DFT results

At the r²SCAN level, an O atom (neighbours Ga at 1.83 Å (which has 4 O), Ga at 1.85 Å (5 O), Zn at 1.97 Å (4 O), Ga at 2.31 Å (4 O); 3.03 Å from the defect) at an O vacancy (charge 0; the missing O was bonded to 1 In and 2 Ga; nearest metals Ga at 1.5 Å, Ga at 1.6 Å, In at 2.3 Å, Zn at 2.9 Å and Zn at 2.9 Å) in amorphous In-Ga-Zn oxide (In:Ga:Zn = 1:2:1) (remark: not checked against measurements; a learned potential made the glass; with the core hole its sign may differ) shows an initial-state O 1s core-level shift (CLS) from the mean O binding energy in the defect-free film of -0.11 eV and an initial-state O 1s core-level shift (CLS) from the same atom's binding energy in the pristine structure of -0.29 eV. According to transition-state theory with Eckart tunneling on ωB97M-V//ωB97X-D3(BJ), the gas-phase abstraction Ru(cymene)(chd) + CH3 → Ru(cyclo[C(C(CH3)2)CHCHC(CH3)CHCH])(chd) + CH4 (chd: 1,3-cyclohexadiene, cymene: p-cymene) (remark: not checked against measurements) has a decadic logarithm of the fraction of reactive collisions in the infinite-pressure limit at 100 °C of -8.1, a decadic logarithm of the fraction of reactive collisions in the infinite-pressure limit at 200 °C of -7.4, a decadic logarithm of the fraction of reactive collisions in the infinite-pressure limit at 300 °C of -6.9 and a decadic logarithm of the fraction of reactive collisions in the infinite-pressure limit at 400 °C of -6.4. At the PBEsol level, the band of the antisymmetric deformation of CH3 bonded to N (the higher in wavenumber of 2 such; 2 modes per cell) at the reacting site before the step NMe2* → MeN=CH2* + H* (earlier: NMe2 is adsorbed alone) on pristine Mo(110) slab (lateral cell size 1.1 nm²) (remark: not checked against measurements) shows an IR intensity per cell from the dynamic dipole normal to the surface of 9.3 km/mol. According to r2SCAN+rVV10, the reaction O-H* + Ti(OiPr)4 → O-Ti(OiPr)3* + iPrOH (first ligand exchange) on hydroxylated monoclinic ZrO₂ (1̄11) with a bridging OH density of 4.5 nm⁻² (periodic cell with a 1.33 nm² cross section) (remark: not checked against measurements; includes a rearrangement of the surface) has an energy of adsorption of the unreacted species (exothermic taken as negative) of -3.45 eV. At the r²SCAN level, TaN (space group P6̄2m, no. 189) (ε structure, uniaxial tensile stress in the [21̄1̄0] direction) (remark: this method missed its lab check) shows an ideal tensile strength σ_ideal at the first Cauchy stress maximum of 58.0 GPa and a σ_ideal/E of 0.126. At the PBEsol ΔSCF on r2SCAN+rVV10 geometries level, a surface O atom (bonded to 4 La; 1.1 Å below the adsorbate-free surface's top heavy atom) beside reacted EtSH (split into C2H5S (on La) and H (on O)) on La₂O₃(0001) (hexagonal phase, clean surface) (coverage 0.83 × 10¹⁴ cm⁻²) (remark: its lab check passed, but had no case like this; other products may be lower; a little less sure, as it converged slowly) shows an O 1s binding energy (referenced to the vacuum level of the adsorbate-free surface, calibrated to one measured line) of 533.17 eV. According to r2SCAN with a full core hole, an O atom (neighbours Zn at 1.97 Å (which has 4 O), In at 2.03 Å (5 O), In at 2.13 Å (6 O)) in amorphous 2:1:3 indium-gallium-zinc oxide (quenched structure 6, no defects, broadening of 1 eV, energy axis shifted so the ZnO peak matches experiment) (remark: not checked against measurements; a learned potential made the glass) has an absolute height of the 1st of 2 peaks in the oxygen K-edge absorption spectrum of 1.10 Mb and a cross section at the 2nd of 2 maxima in the O K-edge NEXAFS of 0.63 Mb. According to r2SCAN+rVV10//rev-vdW-DF2, CH₃N(CH)CH on Pt(111) (remark: the same calculation in rev-vdW-DF2 missed its lab check) has an E_form (ref. CH₄(g), NH₃(g), H₂(g)) of 2.89 eV.